Formula  Case  Theory  Remark  Common logarithm of the reaction probability per surface collision from the gas phase at 300 °C, layer blocking not included
surface reaction CH3CH(CH3)OH* → CH3CH(CH2)OH* + H* over Rh(111) at a Me-amd coverage of 2.5 per nm²  1.57 nm² cell, Me-amd: N,N'-dimethylacetamidinate  harmonic transition-state theory on rev-vdW-DF2  this method missed its lab check on clean surfaces' barriers; any barrier to entering the layer is left out; may be too fast, as any rise to the separated fragments isn't counted  -3.1
*MoOCl3 → *MoOCl2 + *Cl on Mo(110) predosed with hydrogen to 10.7 atoms nm⁻²  slab cell with a surface area of 1.12 nm²  harmonic transition-state theory on r2SCAN+rVV10//rev-vdW-DF2  the same calculation in rev-vdW-DF2 missed its lab check on clean surfaces' barriers; the barrier may be too low, as DFT didn't follow the whole path; may be too fast, as any rise to the separated fragments isn't counted  0.0
reaction Ru(tmm)(CO)3* → Ru(CO)3* + tmm* on Ru(10-15) precovered with 8.9 CO per nm²  1.69 nm² cell, tmm: trimethylenemethane  harmonic transition-state theory on rev-vdW-DF2  this method missed its lab check on clean surfaces' barriers; the saddle has no imaginary mode on a rigid slab; may be too fast, as any rise to the separated fragments isn't counted  0.0
reaction Ir(MeCp)(cod)* → Ir(MeCp)* + cod* on Ir(211) precovered with 1.1 (MeCp) per nm²  1.82 nm² cell, cod: 1,5-cyclooctadiene  harmonic transition-state theory on RPBE//rev-vdW-DF2  DFT didn't follow the whole path; may be too fast, as any rise to the separated fragments isn't counted  -14.0
reaction SiH3N(CH3)2* → N(CH3)2* + SiH3* on Si-terminated PtSi(011) (axes b < a < c) precovered with 3.8 N(CH3)2 per nm²  slab cell with a surface area of 1.58 nm²  harmonic transition-state theory on r2SCAN+rVV10//rev-vdW-DF2  the same calculation in rev-vdW-DF2 missed its lab check on clean surfaces' barriers; any barrier to entering the layer is left out; may be too fast, as any rise to the separated fragments isn't counted  -4.4
dissociation of Co(CO)3(NO)* into Co(CO)3* and NO* on the Si-terminated CoSi2(111) slab precovered by CH3 at 5.4 per nm²  slab cell with a surface area of 1.12 nm²  harmonic transition-state theory on optB88-vdW//rev-vdW-DF2  the same calculation in rev-vdW-DF2 missed its lab check on clean surfaces' barriers; the surface itself rearranges; any barrier to entering the layer is left out; may be too fast, as any rise to the separated fragments isn't counted  -0.2
SiHCl3(ads) → SiHCl2(ads) + Cl(ads) on C54 TiSi2(111) (Si termination, CH3CH(CH3)O precoverage 4.4 nm⁻²)  slab cell with a surface area of 1.36 nm²  harmonic transition-state theory on optB88-vdW//rev-vdW-DF2  the same calculation in rev-vdW-DF2 missed its lab check on clean surfaces' barriers; the layer has a lower arrangement that the search missed; the surface itself rearranges; counts from the reactant's rearranged layer; the search may have missed a lower arrangement of the layer; the barrier may be too low, as DFT didn't follow the whole path; a lower path may have been missed  -13.8
the reaction CoCl2* → CoCl* + Cl* on Co/Si-terminated CoSi(100) precovered with 8.5 Cl per nm²  1.17 nm² cell  harmonic transition-state theory on optB88-vdW//rev-vdW-DF2  the same calculation in rev-vdW-DF2 missed its lab check on clean surfaces' barriers; the barrier may be too high, as the path starts above the reactants' lowest state; the surface itself rearranges; the layer rearranges into a higher form than its reference, and a lower one may exist; any barrier to entering the layer is left out; only an estimate, as no saddle converged  -9.0
MoF6* dissociation into MoF5* and F* on Si-terminated Mo3Si(110) with 14.8 preadsorbed H atoms per nm²  slab cell with a surface area of 1.35 nm²  harmonic transition-state theory on rev-vdW-DF2  this method missed its lab check on clean surfaces' barriers; any barrier to entering the layer is left out; may be too fast, as any rise to the separated fragments isn't counted  0.0